Calculated properties

DFT (PBEsol) predicts that a neutral Ar interstitial in Sr2Ta5O9 [P4/mmm] (32-atom cell, from the pure elements) has a formation energy of 6.13 eV.
hybrid DFT (HSE06) predicts that the Cd_Zn⁰ defect (site 2 of 2) in MgCdZn4O6 [P3] (36-atom cell, chemical potentials of the pure elements) (remark: doubtful: it includes the strain energy of another functional's geometry) has a formation energy of 1.52 eV.
DFT (r2SCAN) predicts that the V_Ag⁰ defect (site 3 of 3) in Mg6Ag5Sn [C2/m] (24-atom cell, chemical potentials of the pure elements) has a formation energy of 0.54 eV.
DFT (PBEsol) gives a neutral Ca vacancy (next to 5 Al and 2 Si) in Ca4Al3Si [Pmm2] (32-atom cell, from the pure elements) a formation energy of 2.52 eV.